First-principles data

strontium iridium silicide (SrIr₂Si₂) [I4/mmm]
functional: optB88-vdW
average DOS within approximately ±0.4 eV of the Fermi level: 0.276 states/eV per atom